Calculated properties

HISS run on H_i near the SiO2/Si0.75Ge0.25(001) interface, Si0.75Ge0.25 strained to Si, Si0.75Ge0.25 side of interface 2, 3.9 Å in, coordinated by 2 Si when charged +1 and by 1 Si when charged -1 (remark: one site in one model; the same calculation in HSE06 missed its lab check) finished: +1/-1 CTL relative to the Si0.75Ge0.25 VBM = 0.74 eV